Simulation summary

With HSE06, we obtain for Al4GaN2P3 [I-4m2, #119] (remark: doubtful) a hole mass (harmonic mean over directions) of 0.365 m_e. Calculations on MgCdZn2S4 [R3m] with PBEsol yield a hole mass (harmonic mean over directions) of 0.468 m_e, a shear modulus (Hill average) of 23.21 GPa, a Young's modulus (Hill average) of 62.43 GPa, an elastic constant C11 of 103.4 GPa and an elastic constant C12 of 48.39 GPa. With PBEsol, we obtain for AgAuHfLi2S4 [I222, #23] a hole mass (harmonic mean over directions) of 0.738 m_e, a shear modulus (Hill average) of 17.16 GPa, a Young's modulus (Hill average) of 44.23 GPa, a Poisson's ratio (Hill average) of 0.289 and a longitudinal speed of sound in a polycrystal of 3.262 km/s. With PBEsol, we obtain for Ba3O4S5Sc2Zr [P1, #1] a hole mass (harmonic mean over directions) of 0.823 m_e, a shear modulus (Hill average) of 35.72 GPa, a Young's modulus (Hill average) of 89.22 GPa, a highest zone-centre vibration of the computed cell of 671.2 cm⁻¹, a Poisson's ratio (Hill average) of 0.249 and a longitudinal speed of sound in a polycrystal of 4.864 km/s. Calculations on AlGaIn2Sb4 [Amm2, #38] with r2SCAN (remark: doubtful: the gap is so narrow that the bands may be inverted) yield a hole mass (harmonic mean over directions) of 0.057 m_e. Calculations on CuGa2LiSSe3 [P1, #1] with r2SCAN yield a hole mass (harmonic mean over directions) of 0.529 m_e, a highest zone-centre vibration of the computed cell of 396.9 cm⁻¹ and an energy of mixing from LiCuGa2Se4 and LiCuGa2S4 in the I-4 structure of 3.356 meV/atom. With MS1, we obtain for H2O2ScY [P-4m2, #115] a hole mass (harmonic mean over directions) of 1.703 m_e. Calculations on AlAuSe2 [C2/c, #15] with PBEsol yield a hole mass (harmonic mean over directions) of 0.423 m_e, a shear modulus (Hill average) of 26.64 GPa, a Young's modulus (Hill average) of 70.36 GPa, a highest zone-centre vibration of the computed cell of 368.1 cm⁻¹, a Poisson's ratio (Hill average) of 0.320 and a longitudinal speed of sound in a polycrystal of 3.721 km/s. Calculations on MgZnNa2F6 [Fm-3m] with PBEsol (remark: doubtful) yield a hole mass (harmonic mean over directions) of 4.690 m_e. With HLE17, we obtain for Al2O6SnSr [R-3, #148] a hole mass (harmonic mean over directions) of 2.602 m_e. Calculations on BaInSnH [P3m1] with PBEsol yield a hole mass (harmonic mean over directions) of 0.092 m_e, a shear modulus (Hill average) of 28.46 GPa, a Young's modulus (Hill average) of 68.59 GPa, an elastic constant C11 of 100.8 GPa and an elastic constant C12 of 26.62 GPa. With rVV10, we obtain for Ge2S2Sb2Te3 [R3m, #160] (remark: doubtful: two programs disagree under rVV10) a hole mass (harmonic mean over directions) of 0.460 m_e. With r2SCAN+rVV10, we obtain for MgPb3Sn2Te6 [C2/m, #12] a hole mass (harmonic mean over directions) of 0.124 m_e. With vdW-DF-C09, we obtain for Cs2MgBr4 [I4/mmm] (remark: doubtful) a hole mass (harmonic mean over directions) of 1.494 m_e. Calculations on AlGaN2 [P3m1, #156] (at 6 GPa) with PBEsol yield a hole mass (harmonic mean over directions) of 0.705 m_e. Calculations on SnSiO4 [P2/c] with r2SCAN (remark: doubtful) yield a hole mass (harmonic mean over directions) of 2.004 m_e. Calculations on Al8NP7 [P-4m2, #115] with r2SCAN yield a hole mass (harmonic mean over directions) of 0.499 m_e. With HLE16, we obtain for HgPbS2 [C2/m, #12] (remark: doubtful) a hole mass (harmonic mean over directions) of 0.541 m_e. Calculations on Ca2Cl8GeSn [P-1, #2] with LDA (remark: doubtful) yield a hole mass (harmonic mean over directions) of 1.226 m_e. Calculations on Ba3NbO8Ta [R3m, #160] with PBEsol (remark: doubtful) yield a hole mass (harmonic mean over directions) of 2.167 m_e. Calculations on Ga2In2P3Sb [Cmm2, #35] with sX-LDA yield a hole mass (harmonic mean over directions) of 0.121 m_e. Calculations on AsB2Ga2P3 [Pm, #6] with r2SCAN+SOC yield a hole mass (harmonic mean over directions) of 0.327 m_e. Calculations on Cl6Ge2Ni [P-3, #147] with LDA yield a hole mass (harmonic mean over directions) of 1.608 m_e and a largest spin moment on one atom of 1.401 μB. With r2SCAN+D3(BJ), we obtain for CaCdI6Sr [P312, #149] a hole mass (harmonic mean over directions) of 0.784 m_e, a highest zone-centre vibration of the computed cell of 179.7 cm⁻¹ and an energy of mixing from Ca2CdI6 and Sr2CdI6 in the P-31m structure of 1.611 meV/atom.